Calculated properties

- Y2O3 bulk (space group Ia-3), etch reaction 1/2 Y2O3(s) + 3 HCl(g) + NH3(g) → YCl3(NH3)(g) + 1.5 H2O(g): rev-vdW-DF2//r2SCAN+rVV10 (remark: only r2SCAN+rVV10 has a lab check's verdict) overall reaction energy per atom removed -0.29 eV
- GaAs (space group F-43m), Tl on Ga's site at the extrinsic stacking fault on (111), charge 0: PBEsol on rescaled r2SCAN geometries (VASP) (remark: not checked against measurements) segregation energy (on the site nearest the fault plane, negative if bound) 0.004 eV, segregation energy (on the lowest site near the fault, negative if bound) -0.028 eV
- one Co adatom on Si(111):Cl (one Cl on each surface Si): PBEsol (remark: the same calculation in r2SCAN+rVV10 missed its lab check on metal adatoms; the adatom is metastable, as it's lower once it enters or rearranges the surface; it lies within the top layers, so is no ordinary adatom) adsorption energy from the free atom (negative if bound) -4.678 eV
- H interstitial near the Si4O5N2–Si(001) interface, 1.9 Å from interface 2 in a-Si4O5N2, bonded to 1 N for q = +1 and to 1 Si for q = -1: HSE06 (remark: one site in one model; this method missed its lab check) isotropic Si-29 hyperfine coupling of the atom with the most spin (charge state 0) -438.2 MHz
- Si4O5N2 (amorphous), reaction Si-N + HF → Si-F + H-N of one molecule with one Si-N bond, arithmetic mean across 3 typical bonds: r2SCAN on r2SCAN+rVV10 geometries (remark: the same calculation in r2SCAN+rVV10 missed its lab check on reaction energies; a learned potential made the glass; at some sites the attacked bond doesn't fully break) reaction energy (from the free gas and the empty glass, negative if favourable) 0.25 eV
- reaction PhEt* → cyclo[C(CH2CH2)CHCHCHCHCH]* + H* on Ru(10-15), PhEt: ethylbenzene: rev-vdW-DF2 (remark: this method missed its lab check) activation barrier from the adsorbed reactant 0.38 eV, energy of the transition state relative to the gas-phase reactant -2.32 eV
- wurtzite AlN (space group P63mc), Mg on Al's site next to a vacancy of N, in its lowest form at each charge: DD-r2SCAN (remark: not checked against measurements) relaxation volume (charge +1, Fermi level at the valence band top) 6.6 Å³, relaxation volume (charge +1, Fermi level at the conduction band bottom) 13.6 Å³, slope of the formation energy with tensile biaxial strain in the (001) plane (charge +1, Fermi level at the valence band top) -66 meV/%, slope of the formation energy with tensile strain under uniaxial stress along [100] (charge +1, Fermi level at the valence band top, minimum over orientations) -29 meV/%, slope of the formation energy with tensile strain under uniaxial stress along [100] (charge +1, Fermi level at the valence band top, maximum over orientations) -21 meV/%
- HF + GeF(OH)2(SiH3) reaction yielding GeF2(OH)2 + SiH4 in water, 1 M in pure H2O, no dissociation, no explicit solvent waters: r2SCAN-D4/SMD//B3LYP-D4 (remark: checked against only a few measurements; the continuum hydrates HF too weakly) Gibbs energy of reaction at 25 °C -36.5 kJ/mol
- α-cristobalite SiO2(101) slab terminated by 2.4 Me3SiO and 2.4 OH groups per nm² of surface, intact adsorbed AlMe2(OiPr), θ = 0.61 nm⁻²: r2SCAN on r2SCAN+rVV10 geometries (remark: one of several forms of this termination) shift of the vacuum level by the adsorbate (relative to the adsorbate-free surface) 0.38 eV
- m-ZrO2 (111) slab in vacuum (P21/c, 5 cation layers), F substituted for O at 2 F per O, 1 O replaced per 49 Å² on each face: one-shot HSE06 on r2SCAN+rVV10 orbitals and geometries (remark: not checked against measurements; the k-mesh can miss a band edge) electron affinity (from the bulk band edge, mean of both faces) 3.34 eV
- O on H-saturated Ge(100)-2×1 (one H per dimer atom), θ = 0.78 nm⁻²: r2SCAN+rVV10 (remark: at best metastable, as a reacted form is lower in r2SCAN+rVV10; a bond of the surface opens) net Bader charge on the adsorbate -1.25 e, vacuum level shift on adsorption 0.14 eV, magnitude of the adsorbate's Hirshfeld spin moment 0.00 μB
- CuAu-I GaAlAs2, S_{As}, ordered phase of the alloy, optimal growth conditions for incorporation, chemical potentials of -1.84 eV (S) and -0.9 eV (As) relative to their elemental references: r2SCAN with HSE06 band edges + a hydrogenic model with r2SCAN's band mass (remark: not checked against measurements) formation energy with Fermi level at valence band top (charge 0) 1.50 eV
- oxidative attack of peracetic acid on the Si–Ge bond of SiH2(OH)–Ge(GeH3)3 (a cluster mimicking SiGe) in aqueous medium, stepwise oxidation mechanism, 3 additional explicit waters, etchant concentration 1 mol/L: ωB97M-V/SMD//B3LYP-D4 (remark: this method missed its lab check; ωB97M-V's barriers for Ge and SiGe are far above those from measured etch rates) Gibbs energy barrier at 25 °C (largest rise from the reactants or any minimum reached first) 73.6 kJ/mol, log10 of the Eyring rate per bond in s⁻¹ (25 °C, 1 mol/L of etchant) -0.1, log10 of the second-order Eyring rate constant per bond in L mol⁻¹ s⁻¹ (25 °C, dilute limit) -0.1
- β-phase Si3N4 (0001) surface with areal densities of 6.0 NH2/nm² and 6.0 NH/nm², band of the C-H stretch of CH3 bonded to N (mixed with the symmetric C-H stretch of CH3 bonded to N; the 3rd highest in wavenumber of 3 such; 2 modes per cell) at the reacting site after the step N-H* + HfCp(NMe2)3 → N-Hf(C5H5)(NMe2)2* + HNMe2, 1.5 nm² per periodic cell: r2SCAN+rVV10 (remark: the product may have lower forms) mean length of the stretching bonds 1.103 Å, Cartesian force constant between the bond's two atoms (along the bond) 26.7 eV/Å², share of the named motion in the band 78 %
- SiN adsorbed on the Al/Ni termination of NiAl(110): optB88-vdW//rev-vdW-DF2 (remark: the same calculation in rev-vdW-DF2 missed its lab check) formation energy (against NH3(g), SiH4(g) and H2(g)) 0.03 eV
- bare Cu(111), surface Cu atom (bonded to 9 Cu, and to Cl of the adsorbate; 0.2 Å above the adsorbate-free surface's top heavy atom; one of 2 alike) beside intact adsorbed ZnCl2, coverage 1.14 per nm²: r2SCAN+rVV10 (remark: at best metastable, as a reacted form is lower) shortest bond length Cu-Cu 2.53 Å, longest bond length Cu-Cu 2.62 Å, bond length Cu-Cl (to the adsorbate) 2.42 Å